DFT results

| Formula | Space group | System | Functional | Remark | Result |
|---|---|---|---|---|---|
| V2MoS6 | C2/m | - | rVV10 | - | electronic DOS in a window of about ±0.2 eV centered on the Fermi energy 0.431 states/eV per atom |
| rhombohedral Ba₂N(112̄0) surface | R3̄m | 3.9 Å thick film | LDA | - | electronic DOS in a window of about ±0.2 eV centered on the Fermi energy 0.462 states/eV per atom |
| trigonal Cu₄NiPtCo₂(112̄0) surface | P3m1 | 5.1 Å thick film | HSE | - | electronic DOS in a window of about ±0.2 eV centered on the Fermi energy 0.247 states/eV per atom; spin polarization near the Fermi level 3.81 %; maximum local spin moment 2.069 μ_B |
| Au6Ag2Ge | Cmmm | (010) surface, 14.1 Å film | HSE | - | electronic DOS in a window of about ±0.2 eV centered on the Fermi energy 0.303 states/eV per atom |
| tetragonal SnZr₂(101) surface | I4/mcm | 6.6 Å thick film | GGA-PBEsol | - | electronic DOS in a window of about ±0.2 eV centered on the Fermi energy 1.235 states/eV per atom |
| tetragonal Al₂PdZr₂(100) surface | P4/mbm | 16.2 Å thick film | r²SCAN | - | electronic DOS in a window of about ±0.2 eV centered on the Fermi energy 0.484 states/eV per atom |
| Ta3Mo2Rh | - | (010) film, about 13 Å thick ({110} on the underlying cubic axes), with Mn for the outermost Mo | HSE | - | electronic DOS in a window of about ±0.2 eV centered on the Fermi energy 0.566 states/eV per atom |
| Ni₆Sc₂Si | - | (0001) film, film thickness ~11 Å, plane indexed on the ordered lattice, Pd replacing the outermost Ni atoms | GGA-PBEsol | - | electronic DOS in a window of about ±0.2 eV centered on the Fermi energy 0.497 states/eV per atom |
| tetragonal Au₂MnMg(110) surface | P4/mmm | 11.3 Å thick film | mBEEF | - | electronic DOS in a window of about ±0.2 eV centered on the Fermi energy 0.372 states/eV per atom; spin polarization near the Fermi level -18.32 %; maximum local spin moment 4.329 μ_B |
| VMo2B2 | P4/mbm | (101) surface, 8.2 Å film | HSE | - | electronic DOS in a window of about ±0.2 eV centered on the Fermi energy 0.319 states/eV per atom |
| La3RhNi2Sn3 | - | (10-10) film, about 13 Å thick (on the ordered crystal's own axes), with Pr for the outermost La | GGA-PBEsol | - | electronic DOS in a window of about ±0.2 eV centered on the Fermi energy 1.417 states/eV per atom; spin polarization near the Fermi level 60.64 %; maximum local spin moment 2.167 μ_B |
| Ta2NbCN2 | P3m1 | (11-20) surface, 8.9 Å film | GGA-PBEsol | - | electronic DOS in a window of about ±0.2 eV centered on the Fermi energy 0.496 states/eV per atom |
| monoclinic ordered Hf₀.₅Ti₀.₅Se₁.₂₅Te₀.₇₅ | Pm | sheet, N = 2 layers | optPBE-vdW | - | electronic DOS in a window of about ±0.2 eV centered on the Fermi energy 0.315 states/eV per atom |
| HfTi2V2N5 | I4/mmm | - | TM | - | electronic DOS in a window of about ±0.2 eV centered on the Fermi energy 0.549 states/eV per atom |
| SnTa₄C₂P | - | (11-20) film, approximately 8 Å thick, indexed in the unit cell of the ordered structure | optB88-vdW | - | electronic DOS in a window of about ±0.2 eV centered on the Fermi energy 0.579 states/eV per atom |
| rhombohedral Ru(0001) surface | R3̄m | 17.1 Å thick film | r2SCAN+SOC | - | electronic DOS in a window of about ±0.2 eV centered on the Fermi energy 0.967 states/eV per atom |
| rhombohedral Mo₃Ta₄(112̄0) surface | R3m | 6.8 Å thick film | HSE | - | electronic DOS in a window of about ±0.2 eV centered on the Fermi energy 0.774 states/eV per atom |
| tetragonal Ru₂VMg(110) surface | P4/mmm | 8.4 Å thick film | HISS | - | electronic DOS in a window of about ±0.2 eV centered on the Fermi energy 0.457 states/eV per atom |
| Zr5In | Cmmm | - | N12 | - | electronic DOS in a window of about ±0.2 eV centered on the Fermi energy 1.199 states/eV per atom |
| tetragonal Zn₂Au₂Sr(100) surface | P4/nmm | 9.0 Å thick film | GGA-PBEsol | doubtful: the k-mesh, or the interpolation on it, may be too coarse | electronic DOS in a window of about ±0.2 eV centered on the Fermi energy 0.423 states/eV per atom |
| L12 Rh₃Ti(111) surface | - | 13.2 Å thick film | r2SCAN+SOC | - | electronic DOS in a window of about ±0.2 eV centered on the Fermi energy 0.958 states/eV per atom |
| monoclinic Ga₂Ca₃Ge₄ | C2/m | - | optPBE-vdW | - | electronic DOS in a window of about ±0.2 eV centered on the Fermi energy 0.148 states/eV per atom |
| cubic Rh₆Ca₂B(111) surface | Fm3̄m | 14.0 Å thick film | GGA-PBEsol | - | electronic DOS in a window of about ±0.2 eV centered on the Fermi energy 0.764 states/eV per atom |
| orthorhombic CuAu₂Ca₂ | Immm | - | TM | - | electronic DOS in a window of about ±0.2 eV centered on the Fermi energy 0.412 states/eV per atom |